Computed values

Compound & System & Theory & Remark & Result \\
\hline
Hf$_{0.5}$Zr$_{0.5}$O$_2$:(Sc,W) in the polar Pca2₁ phase, on 12.5% and 6.25% of cation sites respectively & zero stress, one Hf$_{13}$Zr$_{13}$Sc$_4$W$_2$O$_{64}$ special quasirandom structure (SQS) & LDA & not checked against measurements & a-axis lattice constant 5.188 angstrom; cell parameter b 4.977 angstrom; unit-cell dimension along the c axis 5.001 angstrom \\
layered hexagonal GaN co-doped with 8.33 cat% Mg and 8.33 cat% Zr, held flat & on a wurtzite-phase (0001) template at +2% epitaxial strain, single quasirandom Ga$_{40}$Mg$_4$Zr$_4$N$_{48}$ supercell & r²SCAN & not checked against measurements & a-axis lattice constant 3.304 angstrom; unit-cell dimension along the c axis 4.839 angstrom \\
layered hexagonal Al$_{0.67}$Sc$_{0.33}$N co-doped with 2.08 cat% Ca and 2.08 cat% Si, held flat & zero stress, one Al$_{30}$Sc$_{16}$SiCaN$_{48}$ special quasirandom structure (SQS) & r²SCAN+rVV10 & not checked against measurements & a-axis lattice constant 3.444 angstrom; unit-cell dimension along the c axis 4.281 angstrom \\
Ruddlesden-Popper Sr$_4$Ti$_3$O$_{10}$ with Ti-site Hf substitution (x = 2/2 per formula unit) & lowest-energy arrangement found, stress-free, space group P21/c, axes of the ideal Ruddlesden-Popper cell with a ≤ b & LDA & not checked against measurements; the Ruddlesden-Popper cell can't hold tilts that may lower it & a-axis lattice constant 3.898 angstrom; unit-cell edge length b 3.898 angstrom; length of lattice vector c 28.205 angstrom; V/f.u. 214.27 Å3; mean bridging-anion bond angle between neighbouring octahedra 169.0 °; maximum deviation of the cell angles from 90° 0.1 ° \\